## rhombohedral ordered ZnSe₀.₇₅S₀.₂₅ in R3m
DFT (r2SCAN) results
volume: 21.9 Å^3/atom

## orthorhombic CsAg₂VSe₃S in Ama2, elements: metals
DFT (r2SCAN) results
formation energy of the most stable exchange antisite pair: 1.39 eV

## monoclinic CuNbF₈ in P2/c
r²SCAN+rVV10 results
bulk modulus B: 26 GPa

## Ca3MgCdO5 in Cm, face: (3 0 1)
a search for surface states (r²SCAN) results
calculated energy range of the band gap covered by surface states: 0.75 eV
calculated extent of occupied surface states into the band gap: 0.10 eV
calculated energy depth to which empty surface states extend into the bandgap: 0.66 eV

## monoclinic Ca₁₄Ti₁₃H₂O₃₉ in Pm
r²SCAN+U results
bulk modulus B: 156 GPa

## monoclinic ZrTaGa₄ in C2/m, (11-1) surface plane, sites: 2
the study of adsorption in the RPA (on RPBE's orbitals and structures) results
energy of on-top CO relative to the most favourable alternative site in the random-phase approximation: 0.03 eV

## hexagonal Cs₂B₃C₁₃ in P6/mmm
DFT (r2SCAN) results
ρ: 2.76 g/cm³
decomposition energy (negative if stable): 31 meV atom⁻¹
cohesive energy per atom: 6.73 eV atom⁻¹
DOS(E_F): 0.18 per eV per atom

## Li2FeCr3O8 in C2/m
DFT (r2SCAN) results
remark: the magnetic order is undecided
highest magnetic moment on any atom: 3.18 μB
spontaneous magnetization: 0.51 T
absolute value of the spin polarization at E_F: 62 %

## tetragonal SiTe₂ in I4₁/acd
r²SCAN+rVV10 results
ρ: 4.61 g/cm³
cohesive energy per atom: 3.34 eV atom⁻¹
measured: SiTe2 (CdI2 type, P-3m1): density = 4.39 g/cm³ (pycnometry)

## ErAl3Ge3 in R-3, (10-11) surface
DFT (r2SCAN) results
work function Φ: 4.30 eV

## monoclinic Ti₁₆Ni₄₇ in C2/m, spin-paired calculation
DFT (r2SCAN) results
volume: 11.5 Å^3/atom

## monoclinic Cs₂SnTe₃ in C2/m
DFT (r2SCAN) results
net spin moment: 0.00 μB/atom

## ScZr2Co3Sb3 in Imm2
DFT (r2SCAN) results
ΔE_f: -0.70 eV atom⁻¹

## monoclinic Na₃Bi(BO₃)₂ in P2₁/c
DFT (r2SCAN) results
separation between the STH level and the top of the valence band: 2.62 eV
self-trapping energy of the hole polaron: 0.96 eV

## monoclinic LiRh₄In₅ in C2/m, (010) surface plane
r²SCAN+rVV10 results
surface formation energy: 1.35 J/m2

## trigonal Co₂NiPt₃ in P-3m1
DFT (r2SCAN) results
shear modulus: 93 GPa
modulus of elasticity: 245 GPa